DFT results

PBE gives Pb8S3Se5 [C2/m] (remark: doubtful) a hole eff. mass (directional harmonic avg.) of 0.127 m_0.